DFT results

C3H5NTe2 (P-1, No. 2), on the lattice of C3H5NSe2; DD-r2SCANH; computed band gap 2.6 eV
GaAlAsSb (P2/m, No. 10); PET-OMAD-S (machine-learned potential); formation energy 0.0 eV per atom
Mg4LaGa3 (P4/mmm, No. 123); DFT (r2SCAN); formation energy -0.4 eV per atom
Ca2LaPt2PdSn3 (Amm2, No. 38); hybrid DFT (HSE06); computed band gap 0.0 eV